Task: estimate the HSE06 on r2SCAN+rVV10 geometries result for a freestanding (110)-oriented tetragonal Hf₀.₅Zr₀.₅O₂ (P42/nmc) thin film with a thickness of 8 cation layers (indexed on a 3.6 × 3.6 × 5.2 Å cell, Hf and Zr in alternate planes, in-plane lattice relaxed, with areas as cut, bare) (remark: not checked against measurements; the k-mesh can miss a band edge).
Answer: electron affinity (from the bulk band edge, mean of both faces) 3.08 eV

Q: What does one-shot HSE06 on r2SCAN+rVV10 orbitals and geometries give for a freestanding HfO₂ membrane with (201) faces and 5 cation layers, derived from the antipolar orthorhombic Pbca polymorph (indexed on a 10.0 × 5.2 × 5.0 Å cell, bare) (remark: not checked against measurements; it may have no barrier to the lower form; only metastable; the k-mesh can miss a band edge)?
A: The electron affinity (from the bulk band edge, face with the higher vacuum level) is 1.76 eV and the electron affinity (from the bulk band edge, face with the lower vacuum level) is 1.42 eV.

Task: estimate the one-shot HSE06 on r2SCAN+rVV10 orbitals and geometries result for a freestanding (110)-oriented tetragonal ZrO₂ (P42/nmc) thin film with a thickness of 6 cation layers (indexed on a 3.6 × 3.6 × 5.2 Å cell, with 2 × (O added as a peroxide) on each face per 26 Å² cell) (remark: not checked against measurements; the k-mesh can miss a band edge).
Answer: electron affinity (from the bulk band edge, mean of both faces) 3.37 eV

Q: What does one-shot HSE06 on r2SCAN+rVV10 orbitals and geometries give for a free-standing (100) film of 10 cation layers cut from brookite (Pbca) TiO2 (indexed on a 9.2 × 5.4 × 5.1 Å cell, bare) (remark: not checked against measurements; one-shot gaps come out too wide in this compound; the k-mesh can miss a band edge)?
A: The electron affinity (mean of both faces) is 4.50 eV and the computed band gap (counting any surface states) is 4.23 eV.